Calculated properties

Within PBEsol ΔSCF on r2SCAN+rVV10 geometries, a Cl atom (bonded to Mo; 4.0 Å above the adsorbate-free surface's top heavy atom) of intact adsorbed MoOCl4 on clean m-HfO₂(1̄11) (0.76 nm⁻² coverage) (remark: not checked against measurements; less sure, as electrons probably drifted into a level that the hole pulls down) is found to have a core-level Cl 2p3/2 binding-energy shift (relative to Cl bonded to Mo in gaseous MoOCl4) of -1.98 eV. A Cl atom (bonded to W, and to Ta of the surface; Cl-W 2.43 Å, Cl-surface Ta 2.41 Å; one of 2 alike) of intact adsorbed WCl5 on bare cubic TaN(100), distorted (coverage 0.65 per nm²) was studied in r2SCAN ΔSCF on r2SCAN+rVV10 geometries (remark: not checked against measurements; the thin slab distorts; the surface is metastable, as it has a lower form; the slab is probably too thin, so it may be 0.4 eV off), where its core-level Cl 2p3/2 binding-energy shift (relative to Cl bonded to H in gaseous HCl, after adding the adsorbate-free surface's work function) equals -4.65 eV, its initial-state part of the Cl 2p3/2 shift (relative to Cl bonded to H in gaseous HCl, after adding the adsorbate-free surface's work function) equals -0.63 eV and its final-state (screening) part of the Cl 2p3/2 shift (relative to Cl bonded to H in gaseous HCl, after adding the adsorbate-free surface's work function) equals -4.02 eV. Within PBEsol ΔSCF on r2SCAN+rVV10 geometries, a Cl atom (bonded to Si) of intact adsorbed SiHCl3 on bare monoclinic ZrO2(-111) (coverage 0.75 per nm²) (remark: not checked against measurements; at best metastable, as a reacted form is lower) is found to have a core-level Cl 2p3/2 binding-energy shift (relative to Cl bonded to Si in gaseous SiHCl3) of -2.43 eV. Within r2SCAN ΔSCF on r2SCAN+rVV10 geometries, a Cl atom (in Cl3Ti; bonded to Ti, and to 2 W of the surface) of the adsorbed product of the step TiCl4 → TiCl3* + Cl* on W(110)-(2×1)-O (θ = 1/2, 3-fold hollow sites) (0.88 nm⁻² coverage) (remark: not checked against measurements; the product may have lower forms) is found to have a core-level Cl 2p3/2 binding-energy shift (relative to Cl bonded to Ti in gaseous TiCl4, after adding the adsorbate-free surface's work function) of -2.09 eV, an initial-state part of the Cl 2p3/2 shift (relative to Cl bonded to Ti in gaseous TiCl4, after adding the adsorbate-free surface's work function) of 0.44 eV and a final-state (screening) part of the Cl 2p3/2 shift (relative to Cl bonded to Ti in gaseous TiCl4, after adding the adsorbate-free surface's work function) of -2.53 eV. Within HSE06 ΔSCF on r2SCAN+rVV10 geometries, a Cl atom (in Cl3H2NTa; bonded to Ta; accepting an H bond from O; one of 3 alike) of the adsorbed product of the step O-TaCl4* + NH3 → O-TaCl3(NH2)* + HCl (earlier: TaCl5 binds at O-H and loses Cl as HCl) on α-cristobalite SiO₂(101) with 4.9 Q³ silanols/nm² (0.61 nm⁻² coverage) (remark: not checked against measurements; the product may have lower forms) is found to have a core-level Cl 2p3/2 binding-energy shift (relative to Cl bonded to Ta in gaseous TaCl5, a mean over 5 such atoms) of -1.37 eV. Within RPBE ΔSCF on r2SCAN+rVV10 geometries, a Cl atom (bonded to 3 Cu of the surface; one of 2 alike) of the adsorbed product of the step WCl4* → WCl3* + Cl* (earlier: WCl5 dissociates at its bond to Cl) on bare (111)-oriented copper surface (1.14 nm⁻² coverage) (remark: not checked against measurements; the product may have lower forms) is found to have a core-level Cl 2p3/2 binding-energy shift (relative to Cl bonded to H in gaseous HCl, after adding the adsorbate-free surface's work function) of -4.44 eV. Within r2SCAN ΔSCF on r2SCAN+rVV10 geometries, a Cl atom (bonded to Zr, and to Al of the surface; one of 2 alike) of intact adsorbed ZrCl4 on bare a-Al₂O₃ (0.90 nm⁻² coverage) (remark: not checked against measurements; one small patch, and a learned potential made the glass; at best metastable, as a reacted form is lower) is found to have a core-level Cl 2p3/2 binding-energy shift (relative to Cl bonded to Zr in gaseous ZrCl4) of -0.62 eV, an initial-state part of the Cl 2p3/2 shift (relative to Cl bonded to Zr in gaseous ZrCl4) of 0.15 eV and a final-state (screening) part of the Cl 2p3/2 shift (relative to Cl bonded to Zr in gaseous ZrCl4) of -0.77 eV. A Cl atom (bonded to Si of the surface; one of 2 alike) of reacted SiCl4 (split into Cl2Si (on N) and 2 × Cl (on Si)) on clean β-Si₃N₄(101̄0) surface (0.76 nm⁻² coverage) was studied in HSE06 ΔSCF on r2SCAN+rVV10 geometries (remark: not checked against measurements; other products may be lower), where its core-level Cl 2p3/2 binding-energy shift (relative to Cl bonded to Si in gaseous SiCl4) equals -1.46 eV. A Cl atom (in Cl3Si; bonded to Si; one of 2 alike) of the adsorbed product of the step Si2Cl6 → SiCl3* + SiCl3* (SiCl3 = trichlorosilyl) on bare TiN (100) substrate (0.86 nm⁻² coverage) was studied in RPBE ΔSCF on r2SCAN+rVV10 geometries (remark: not checked against measurements; the product may have lower forms; a charge-transfer final state, so the main line may lie higher), where its core-level Cl 2p3/2 binding-energy shift (relative to Cl bonded to Si in gaseous Si2Cl6, after adding the adsorbate-free surface's work function) equals -3.89 eV. Within RPBE ΔSCF on r2SCAN+rVV10 geometries, a Cl atom (bonded to Ti of the surface; one of 2 alike) of reacted SnCl4 (split into Cl2Sn (on Si and Ti) and 2 × Cl (on Ti)) on clean (001) face of TiSi₂ in the C54 structure (0.64 nm⁻² coverage) (remark: not checked against measurements; the thin slab distorts; the surface is metastable, as it has a lower form; other products may be lower) is found to have a core-level Cl 2p3/2 binding-energy shift (relative to Cl bonded to Sn in gaseous SnCl4, after adding the adsorbate-free surface's work function) of -4.50 eV.